Al2O3/cation-terminated In0.5Ga0.5As(001), In atom (bonded to 3 As at 2.57 to 2.58 Å; 3.1 Å from the defect's centre; 3.7 Å into the In0.5Ga0.5As from the interface) at an As vacancy (charge +1; 1.9 Å into the In0.5Ga0.5As from the interface) in a stack / HSE06 ΔSCF (remark: atoms' shifts narrowly missed their lab check; one small model of the interface; the alloy is an ordered stand-in; not converged with the cell's size) / E_B(In 3d) − ⟨E_B⟩(In 3d inside defect-free In0.5Ga0.5As): 0.66 eV
a-In-Ga-O (cation ratio In:Ga = 3:1), In atom (with a share of the trapped electrons; neighbours O at 2.11, 2.20, 2.24 and 2.31 Å; nearest metal In at 2.71 Å; 4.65 Å from the defect) at an O vacancy holding one H (charge -1; as H on metal; the missing O was bonded to 2 In and 2 Ga; nearest metals Ga at 2.0 Å, In at 2.2 Å, In at 2.4 Å, Ga at 2.5 Å and Ga at 3.3 Å) / LAK ΔSCF on r2SCAN geometries (remark: not checked against measurements; a learned potential made the glass; it may ionize in a larger cell; metals trap two of the electrons, and in HSE06 such forms are almost never as stable as charge +1; includes a lasting rearrangement of the glass; without the cell's charged background, about 0.2 eV higher per unit of positive charge) / In 3d core-level binding energy shift relative to the In average in the defect-free film: -0.84 eV
am-InGaZnO4, In atom (with a share of the trapped electrons; neighbours O at 2.12, 2.15, 2.26 and 2.29 Å; nearest metal Zn at 2.99 Å; 2.86 Å from the defect) at interstitial H (charge -1; as a hydroxyl; nearest metals Zn at 2.6 Å, Zn at 2.7 Å, In at 2.7 Å, In at 2.9 Å and Zn at 3.4 Å) / r2SCAN ΔSCF (remark: not checked against measurements; a learned potential made the glass; it may ionize in a larger cell; metals trap two of the electrons, and in HSE06 such forms are almost never as stable as charge +1; without the cell's charged background, about 0.2 eV higher per unit of positive charge) / In 3d core-level binding energy shift relative to the In average in the defect-free film: -0.74 eV
a-In-Zn-O (cation ratio In:Zn = 1:2), In atom (with a share of the trapped electrons; neighbours O at 2.18, 2.20, 2.28 and 2.43 Å; nearest metal Zn at 2.93 Å; 1.95 Å from the defect) at an O vacancy (charge 0; the missing O was bonded to 1 In and 3 Zn; nearest metals In at 1.9 Å, Zn at 2.0 Å, Zn at 2.5 Å, Zn at 2.6 Å and Zn at 3.3 Å) / LAK ΔSCF on r2SCAN geometries (remark: not checked against measurements; a learned potential made the glass; the structure isn't a minimum in HSE06; includes a lasting rearrangement of the glass) / In 3d core-level binding energy shift relative to the In average in the defect-free film: -0.27 eV
amorphous In-Ga oxide (In:Ga = 1:1), In atom (with a share of the trapped electrons; neighbours O at 2.07, 2.17, 2.26 and 2.37 Å; nearest metal Ga at 2.65 Å; 1.45 Å from the defect) at an O vacancy (charge 0; the missing O was bonded to 1 In and 3 Ga; nearest metals In at 1.5 Å, Ga at 1.6 Å, Ga at 2.7 Å, Ga at 2.7 Å and Ga at 3.1 Å) / LAK ΔSCF on r2SCAN geometries (remark: not checked against measurements; a learned potential made the glass; includes a lasting rearrangement of the glass) / In 3d core-level binding energy shift relative to the In average in the defect-free film: -0.43 eV
amorphous In-Ga-Zn-O (In:Ga:Zn = 2:1:1), In atom (neighbours O at 2.05, 2.14, 2.17, 2.32, 2.42 and 2.42 Å; nearest metal Zn at 3.19 Å; 2.65 Å from the defect) at interstitial H (charge +1; as a hydroxyl; nearest metals In at 2.6 Å, In at 2.7 Å, In at 2.7 Å, Zn at 2.8 Å and Ga at 3.2 Å) / LAK ΔSCF on r2SCAN geometries (remark: not checked against measurements; a learned potential made the glass; without the cell's charged background, about 0.2 eV higher per unit of positive charge) / In 3d core-level binding energy shift relative to the In average in the defect-free film: 0.69 eV
amorphous In-Ga-Zn-O (In:Ga:Zn = 1:1:4), metal atom (of those within 4 Å) whose 1s level changes most at interstitial H (charge +1) / HSE06 ΔSCF on r2SCAN geometries (remark: not checked against measurements; a learned potential made the glass; without the cell's charged background, about 0.2 eV higher per unit of positive charge; most sites include a lasting rearrangement of the glass) / mean In 3d core-level binding-energy shift over 4 In sites (relative to the In mean in the defect-free film): 0.43 eV / lowest In 3d chemical shift from the mean indium binding energy in the defect-free film (4 sites where the atom is indium): 0.11 eV / In 3d chemical shift with respect to the average In 3d binding energy in the defect-free film, highest of 4 sites where that atom is indium: 0.76 eV
am-In2O3, In atom (with a share of the trapped electrons; neighbours O at 2.09, 2.14, 2.14 and 2.47 Å; nearest metal In at 3.04 Å; 4.18 Å from the defect) at interstitial H (charge -1; as a hydroxyl; nearest metals In at 2.3 Å, In at 2.6 Å, In at 2.7 Å, In at 2.8 Å and In at 3.0 Å) / LAK ΔSCF on r2SCAN geometries (remark: not checked against measurements; a learned potential made the glass; it may ionize in a larger cell; metals trap two of the electrons, and in HSE06 such forms are almost never as stable as charge +1; includes a lasting rearrangement of the glass; without the cell's charged background, about 0.2 eV higher per unit of positive charge) / In 3d core-level binding energy shift relative to the In average in the defect-free film: -0.43 eV
amorphous In-Ga-Zn-O (In:Ga:Zn = 4:1:1), In atom (with a share of the trapped electrons; neighbours O at 2.12, 2.14, 2.20 and 2.63 Å; nearest metal In at 2.69 Å; 2.9 Å from the defect) at interstitial H (charge -1; as a hydroxyl; nearest metals In at 2.4 Å, In at 2.4 Å, In at 2.5 Å, In at 2.9 Å and Ga at 3.0 Å) / HSE06 ΔSCF on r2SCAN geometries (remark: not checked against measurements; a learned potential made the glass; metals trap two of the electrons, and in HSE06 such forms are almost never as stable as charge +1; includes a lasting rearrangement of the glass; without the cell's charged background, about 0.2 eV higher per unit of positive charge) / In 3d core-level binding energy shift relative to the In average in the defect-free film: 0.16 eV
a-In-Zn-O (cation ratio In:Zn = 1:1), In atom (with a share of the trapped electrons; neighbours O at 2.17, 2.20, 2.21, 2.21 and 2.37 Å; nearest metal In at 2.87 Å; 4.89 Å from the defect) at interstitial H (charge -1; as a hydroxyl; nearest metals Zn at 2.5 Å, Zn at 2.6 Å, Zn at 2.7 Å, In at 2.8 Å and Zn at 3.0 Å) / HSE06 ΔSCF on r2SCAN geometries (remark: not checked against measurements; a learned potential made the glass; it may ionize in a larger cell; metals trap two of the electrons, and in HSE06 such forms are almost never as stable as charge +1; includes a lasting rearrangement of the glass; without the cell's charged background, about 0.2 eV higher per unit of positive charge) / In 3d core-level binding energy shift relative to the In average in the defect-free film: -0.92 eV
amorphous In-Ga-Zn-O (In:Ga:Zn = 3:1:1), In atom (neighbours O at 2.00, 2.05, 2.08 and 2.14 Å; nearest metal Zn at 2.86 Å; 2.61 Å from the defect) at interstitial H (charge +1; as a hydroxyl; nearest metals In at 2.6 Å, In at 2.7 Å, In at 2.8 Å, Ga at 2.8 Å and In at 3.0 Å) / HSE06 ΔSCF on r2SCAN geometries (remark: not checked against measurements; a learned potential made the glass; without the cell's charged background, about 0.2 eV higher per unit of positive charge) / In 3d core-level binding energy shift relative to the In average in the defect-free film: 0.42 eV
amorphous In-Ga-Zn-O (In:Ga:Zn = 2:1:2), In atom (with a share of the trapped electrons; neighbours O at 2.16, 2.18, 2.32 and 2.36 Å; nearest metal In at 2.90 Å; 5.51 Å from the defect) at interstitial H (charge -1; as a hydroxyl; nearest metals In at 2.6 Å, In at 2.6 Å, Zn at 2.7 Å, Zn at 2.8 Å and Zn at 3.0 Å) / LAK ΔSCF on r2SCAN geometries (remark: not checked against measurements; a learned potential made the glass; it may ionize in a larger cell; metals trap two of the electrons, and in HSE06 such forms are almost never as stable as charge +1; includes a lasting rearrangement of the glass; without the cell's charged background, about 0.2 eV higher per unit of positive charge) / In 3d core-level binding energy shift relative to the In average in the defect-free film: -0.37 eV
amorphous HfO2 on amorphous In2O3, In atom (bonded to 4 O at 2.02 to 2.06 Å; 3.6 Å from the defect's centre; 2.7 Å into the amorphous In2O3 from the interface) at an O vacancy with added 2 H (charge +4; 0.3 Å into the amorphous In2O3 from the interface) in a stack / PBEsol ΔSCF on HSE06 geometries (remark: atoms' shifts narrowly missed their lab check; one small model of the interface; includes a wider rearrangement of the stack; atoms move off their sites; the passivant doesn't stay bonded at the defect) / In 3d chemical shift relative to the same atom in the absence of the defect: 0.60 eV / initial-state component of the In 3d CLS vs. the same atom in the defect-free cell: 0.60 eV / ΔE_B^final(In 3d), screening term only, vs. the same atom without the defect: 0.00 eV
amorphous In-Ga-Zn-O (In:Ga:Zn = 10:1:1), In atom (neighbours O at 2.08, 2.19, 2.23, 2.27 and 2.34 Å; H at 1.84 Å; nearest metal In at 3.25 Å; 1.84 Å from the defect) at interstitial H (charge -1; as H on metal; nearest metals In at 1.8 Å, In at 2.1 Å, In at 2.8 Å, In at 2.8 Å and In at 2.8 Å) / r2SCAN ΔSCF (remark: not checked against measurements; a learned potential made the glass; usually not the lowest form at this charge; without the cell's charged background, about 0.2 eV higher per unit of positive charge) / In 3d core-level binding energy shift relative to the In average in the defect-free film: 0.02 eV
amorphous HfO2 on amorphous InGa3Zn2O8, In atom (bonded to 3 O at 2.04 to 2.13 Å and 1 N at 2.31 Å; bonded to the added N; 5.9 Å into the amorphous InGa3Zn2O8 from the interface) at an O vacancy with added N (charge +1; 6.7 Å into the amorphous InGa3Zn2O8 from the interface) in a stack / PBEsol ΔSCF on HSE06 geometries (remark: atoms' shifts narrowly missed their lab check; one small model of the interface; includes a wider rearrangement of the stack) / In 3d chemical shift relative to the same atom in the absence of the defect: 0.05 eV / initial-state component of the In 3d CLS vs. the same atom in the defect-free cell: 0.15 eV / ΔE_B^final(In 3d), screening term only, vs. the same atom without the defect: -0.10 eV
amorphous In-Ga-Zn-O (In:Ga:Zn = 4:2:3), In atom (with a share of the trapped electrons; neighbours O at 2.15, 2.19 and 2.35 Å; H at 2.09 Å; nearest metal In at 2.75 Å; 1.44 Å from the defect) at an O vacancy holding one H (charge -1; as H on metal; the missing O was bonded to 3 In; nearest metals In at 1.4 Å, In at 2.1 Å, In at 2.3 Å, Zn at 2.9 Å and Zn at 3.3 Å) / LAK ΔSCF on r2SCAN geometries (remark: not checked against measurements; a learned potential made the glass; it may ionize in a larger cell; metals trap two of the electrons, and in HSE06 such forms are almost never as stable as charge +1; without the cell's charged background, about 0.2 eV higher per unit of positive charge) / In 3d core-level binding energy shift relative to the In average in the defect-free film: -0.24 eV
a-HfO2 on a-In3GaZn2O8, In atom (bonded to 4 O at 2.04 to 2.12 Å; 6.2 Å into the amorphous In3GaZn2O8 from the interface) in a stack / PBEsol ΔSCF on HSE06 geometries (remark: atoms' shifts narrowly missed their lab check; one small model of the interface) / In 3d binding energy shift relative to the average inside the amorphous In3GaZn2O8: -0.08 eV / initial-state contribution to the In 3d core-level shift relative to the mean line inside the amorphous In3GaZn2O8: -0.09 eV / total minus initial-state In 3d core-level shift (both relative to the mean line inside the amorphous In3GaZn2O8): 0.01 eV
amorphous In-Ga-Zn oxide (In:Ga:Zn = 1:3:2), In atom (neighbours O at 2.02, 2.08 and 2.11 Å; H at 1.82 Å; nearest metal Ga at 2.96 Å; 1.82 Å from the defect) at an O vacancy holding one H (charge +1; as H on metal; the missing O was bonded to 2 In, 1 Ga and 1 Zn; nearest metals In at 2.1 Å, In at 2.2 Å, Ga at 2.2 Å, Zn at 2.6 Å and Zn at 3.6 Å) / r2SCAN ΔSCF (remark: not checked against measurements; a learned potential made the glass; without the cell's charged background, about 0.2 eV higher per unit of positive charge) / In 3d core-level binding energy shift relative to the In average in the defect-free film: 0.47 eV
amorphous In-Zn oxide (In:Zn = 5:1), In atom (neighbours O at 2.11, 2.13, 2.14, 2.19 and 2.24 Å; H at 1.92 Å; nearest metal In at 3.07 Å; 1.92 Å from the defect) at interstitial H (charge -1; as H on metal; nearest metals In at 1.9 Å, In at 1.9 Å, In at 2.1 Å, In at 3.0 Å and In at 3.2 Å) / LAK ΔSCF on r2SCAN geometries (remark: not checked against measurements; a learned potential made the glass; usually not the lowest form at this charge; without the cell's charged background, about 0.2 eV higher per unit of positive charge) / In 3d core-level binding energy shift relative to the In average in the defect-free film: -0.25 eV
amorphous In-Ga-Zn-O (In:Ga:Zn = 5:1:3), nearest metal to an H on metal at an O vacancy holding one H (charge +1) / LAK ΔSCF on r2SCAN geometries (remark: not checked against measurements; a learned potential made the glass; without the cell's charged background, about 0.2 eV higher per unit of positive charge; some sites aren't minima in HSE06; some sites include a lasting rearrangement of the glass) / mean In 3d core-level binding-energy shift over 6 In sites (relative to the In mean in the defect-free film): 0.26 eV / lowest In 3d chemical shift from the mean indium binding energy in the defect-free film (6 sites where the atom is indium): -0.04 eV / In 3d chemical shift with respect to the average In 3d binding energy in the defect-free film, highest of 6 sites where that atom is indium: 0.82 eV / site-averaged indium 3d core-electron binding energy shift (ΔCEBE) for the 3 sites bonded to 4 oxygen and 1 hydrogen atoms, relative to the indium mean in the defect-free film: 0.34 eV / site-averaged indium 3d core-electron binding energy shift (ΔCEBE) for the 3 sites bonded to 5 oxygen and 1 hydrogen atoms, relative to the indium mean in the defect-free film: 0.18 eV
amorphous In-Ga-Zn-O (In:Ga:Zn = 3:1:2), In atom (neighbours O at 2.04, 2.05, 2.14 and 2.18 Å; nearest metal Ga at 3.06 Å; 3.31 Å from the defect) at an O vacancy (charge +2; the missing O was bonded to 2 In and 1 Ga; nearest metals Ga at 2.4 Å, In at 2.6 Å, Ga at 3.2 Å, In at 3.3 Å and Zn at 3.4 Å) / HSE06 ΔSCF on r2SCAN geometries (remark: not checked against measurements; a learned potential made the glass; without the cell's charged background, about 0.2 eV higher per unit of positive charge) / In 3d core-level binding energy shift relative to the In average in the defect-free film: 0.58 eV
amorphous In-Ga-Zn-O (In:Ga:Zn = 1:1:2), In atom (with a share of the trapped electrons; neighbours O at 2.12, 2.20, 2.35, 2.39 and 2.44 Å; nearest metal In at 2.74 Å; 2.7 Å from the defect) at interstitial H (charge -1; as a hydroxyl; nearest metals Ga at 2.4 Å, In at 2.7 Å, In at 2.8 Å, Zn at 3.0 Å and In at 3.0 Å) / LAK ΔSCF on r2SCAN geometries (remark: not checked against measurements; a learned potential made the glass; it may ionize in a larger cell; metals trap two of the electrons, and in HSE06 such forms are almost never as stable as charge +1; includes a lasting rearrangement of the glass; without the cell's charged background, about 0.2 eV higher per unit of positive charge) / In 3d core-level binding energy shift relative to the In average in the defect-free film: -0.19 eV
a-In-Zn-O (cation ratio In:Zn = 1:3), In atom (with a share of the trapped electrons; neighbours O at 2.10, 2.17, 2.19 and 2.23 Å; nearest metal In at 2.88 Å; 3.65 Å from the defect) at interstitial H (charge -1; as a hydroxyl; nearest metals Zn at 2.3 Å, Zn at 2.3 Å, Zn at 2.4 Å, Zn at 2.5 Å and Zn at 2.7 Å) / HSE06 ΔSCF on r2SCAN geometries (remark: not checked against measurements; a learned potential made the glass; it may ionize in a larger cell; metals trap two of the electrons, and in HSE06 such forms are almost never as stable as charge +1; includes a lasting rearrangement of the glass; without the cell's charged background, about 0.2 eV higher per unit of positive charge) / In 3d core-level binding energy shift relative to the In average in the defect-free film: -0.43 eV
HfO2/InAs(001) stack (In-terminated substrate), In atom (bonded to 3 O at 2.18 to 2.21 Å and 2 As at 2.69 to 2.76 Å; 0.3 Å into the InAs from the interface) in a stack / r2SCAN ΔSCF on HSE06 geometries (remark: atoms' shifts narrowly missed their lab check; one small model of the interface) / In 3d BE shift (reference: mean peak position inside the InAs): 0.05 eV